Simulation summary

formula, case, theory, remark, initial-state In 1s binding-energy shift (relative to its element's mean in the defect-free film) [eV], initial-state In 1s binding-energy shift (relative to the same atom without the defect) [eV]
a-InGaZnO4 model prepared by cooling at 3 K/ps, "In atom (bonded to 5 O; 3.66 Å from the defect) at interstitial H (charge +1; as a hydroxyl; nearest metals Zn at 2.3 Å, Ga at 2.4 Å, Zn at 2.4 Å, In at 2.6 Å and Zn at 2.7 Å)", DFT-r2SCAN, "not checked against measurements; a learned potential made the glass; without the cell's charged background, about 0.2 eV higher per unit of positive charge; with the core hole its sign may differ", 0.44, -0.02